Au3CuNi2Pt6Ir4 in P1, triclinic
functional: hybrid DFT (HSE06)
remark: doubtful: it includes the strain energy of another functional's geometry
energy of formation: 0.1 eV/atom

Sc4AsSe3 in I4/mmm, tetragonal
functional: r2SCAN+D3(BJ)+SOC
calculated band gap: 0.0 eV